{"compound": "YGa7(BF4)8", "space_group": "No. 121", "method": "DFT-r2SCAN", "total magnetic moment per atom [Bohr magnetons per atom]": 0.00}
{"compound": "Y9In3N2", "space_group": "No. 164", "system": "neutral missing nitrogen atom (VN), N-rich", "method": "DFT-r2SCAN", "formation enthalpy [eV]": 4.46}
{"compound": "ZrGe (zirconium monogermanide)", "space_group": "No. 63", "method": "DFT-r2SCAN", "total magnetic moment per atom [Bohr magnetons per atom]": 0.00}
{"compound": "MgCdZn2O4", "space_group": "Pmn21", "system": "(120) surface", "method": "DFT-r2SCAN", "specific surface energy [J/m²]": 1.16}
{"compound": "Cu2Sn", "space_group": "No. 129", "method": "r2SCAN+rVV10", "G-modulus [GPa]": 41, "tensile modulus [GPa]": 109}
{"compound": "NiCuSb2", "space_group": "No. 51", "method": "DFT-r2SCAN", "total magnetic moment per atom [Bohr magnetons per atom]": 0.00}
{"compound": "Sc3Hf5N8", "space_group": "No. 166", "method": "DFT-r2SCAN", "volume per atom [Å^3/atom]": 11.5}
{"compound": "Hf2ZrSi2 (100)", "space_group": "No. 127", "method": "DFT-r2SCAN", "WF [eV]": 3.69}
{"compound": "ZrBr (zirconium monobromide)", "space_group": "No. 166", "system": "no spin", "method": "DFT-r2SCAN", "volumetric mass density [g/cm3]": 5.44, "cohesive energy per atom [eV/atom]": 4.68, "DOS at the Fermi level [per eV per atom]": 0.15}
{"compound": "FeVMoO7", "space_group": "No. 2", "method": "r2SCAN+U", "incompressibility [GPa]": 77}
{"compound": "Na3VO4 (sodium orthovanadate)", "space_group": "No. 31", "method": "DFT-r2SCAN", "total magnetic moment per atom [Bohr magnetons per atom]": 0.00}
{"compound": "BaYFeO4", "space_group": "Pnma", "method": "r2SCAN+U", "G-modulus [GPa]": 72, "tensile modulus [GPa]": 183}